Simulation summary

* NaAg2BiBr3Cl3 (P1, no. 1): r2SCAN largest normal-mode wavenumber at the simulation cell's Brillouin-zone center 229.0 cm⁻¹, E_mix (ref. NaAg2BiBr6 and NaAg2BiCl6, both R3) 3.218 meV/atom
* AgInAl3 (I4mm, no. 107): PET-MAD-S 1.6 (machine-learned potential) largest normal-mode wavenumber at the simulation cell's Brillouin-zone center 371.2 cm⁻¹
* ordered In0.5Ga0.5As0.5P0.5 (R3m, no. 160): PET-OMat-S (machine-learned potential) largest normal-mode wavenumber at the simulation cell's Brillouin-zone center 353.7 cm⁻¹, E_mix (ref. InGaP2 and InGaAs2, both R-3m) 18.32 meV/atom
* Li3BrI2 (I4/mmm, no. 139): r2SCAN largest normal-mode wavenumber at the simulation cell's Brillouin-zone center 269.2 cm⁻¹
* BaTiO3 (R-3, no. 148): PBEsol largest normal-mode wavenumber at the simulation cell's Brillouin-zone center 681.4 cm⁻¹
* CaZnMo2O8 (I-4, no. 82): r2SCAN largest normal-mode wavenumber at the simulation cell's Brillouin-zone center 880.4 cm⁻¹
* ordered Zr0.5Ti0.5S2 (Imma, no. 74): PBEsol largest normal-mode wavenumber at the simulation cell's Brillouin-zone center 354.9 cm⁻¹
* SiP (Cm, no. 8): rVV10 largest normal-mode wavenumber at the simulation cell's Brillouin-zone center 524.7 cm⁻¹
* FeAs2O (Pmc21), -1.2% uniaxial strain along [100]: r2SCAN+D3(BJ) largest normal-mode wavenumber at the simulation cell's Brillouin-zone center 566.0 cm⁻¹, maximum site-projected spin moment 3.172 μB, strain energy E_s 1.057 meV/atom, σ_uniaxial (tensile > 0) -1.489 GPa
* ordered GaSe0.5S0.5 (P1, no. 1): HSE06+D3(BJ) largest normal-mode wavenumber at the simulation cell's Brillouin-zone center 353.6 cm⁻¹, E_mix (ref. GaS and GaSe, both R-3m) 3.959 meV/atom
* MgGeZn2S4 (Pmm2): HSE06 largest normal-mode wavenumber at the simulation cell's Brillouin-zone center 385.9 cm⁻¹
* CdPbS2 (P4/mmm, no. 123): MACE-MPA-0 (machine-learned potential) largest normal-mode wavenumber at the simulation cell's Brillouin-zone center 173.4 cm⁻¹, E_mix (ref. PbS and CdS, both Fm-3m) 63.90 meV/atom
* Lu3ScB8 (P6/mmm): PBEsol (remark: doubtful) largest normal-mode wavenumber at the simulation cell's Brillouin-zone center 737.0 cm⁻¹
* Ca3MgAs2N6 (P1, no. 1): r2SCAN largest normal-mode wavenumber at the simulation cell's Brillouin-zone center 847.9 cm⁻¹, E_mix (ref. Mg2AsN3 and Ca2AsN3, both Cmc21) 19.35 meV/atom
* MoGe2 (P6222): PBEsol largest normal-mode wavenumber at the simulation cell's Brillouin-zone center 252.1 cm⁻¹
* ScTlTe2 (R-3m, no. 166): r2SCAN largest normal-mode wavenumber at the simulation cell's Brillouin-zone center 231.8 cm⁻¹
* ordered CdSnAs0.5PSb0.5 (C2, no. 5): r2SCAN largest normal-mode wavenumber at the simulation cell's Brillouin-zone center 312.6 cm⁻¹, E_mix (ref. Cd2Sn2As3Sb and Cd2Sn2P3Sb, both C2) 5.478 meV/atom
* InZr2N3 (C2/m, no. 12): PET-OMat-S (machine-learned potential) largest normal-mode wavenumber at the simulation cell's Brillouin-zone center 557.4 cm⁻¹
* Nb2Ga3Pd3 (C222, no. 21): MACE-MPA-0 (machine-learned potential) (remark: doubtful: it relaxed to a cell whose proportions differ from the given one's by over 8%) largest normal-mode wavenumber at the simulation cell's Brillouin-zone center 189.0 cm⁻¹, E_mix (ref. NbPd3 and NbGa3, both I4/mmm) 27.09 meV/atom
* CsLaZnTe3 (Cmcm): r2SCAN largest normal-mode wavenumber at the simulation cell's Brillouin-zone center 183.8 cm⁻¹
* SnSiGe3 (C2/m): r2SCAN largest normal-mode wavenumber at the simulation cell's Brillouin-zone center 444.3 cm⁻¹, E_mix (ref. SnSi4 and SnGe4, both C2/m) 0.669 meV/atom
* YInCu2O4 (P-3m1, no. 164), superlattice with 1/1 periodicity: PBEsol largest normal-mode wavenumber at the simulation cell's Brillouin-zone center 725.1 cm⁻¹, Hill-averaged shear modulus G_H 34.31 GPa, polycrystalline Young's modulus (Hill) 94.63 GPa, ν (Hill average) 0.379, aggregate compressional wave velocity V_P 5.549 km s⁻¹, polycrystalline transverse sound velocity 2.450 km s⁻¹
* Na4H2O2BrCl (Pm, no. 6): r2SCAN+D3(BJ) largest normal-mode wavenumber at the simulation cell's Brillouin-zone center 3774 cm⁻¹, E_mix (ref. Na2HOCl and Na2HOBr, both P21/m) 3.501 meV/atom
* AuAsO4 (C2/c, no. 15): r2SCAN largest normal-mode wavenumber at the simulation cell's Brillouin-zone center 864.7 cm⁻¹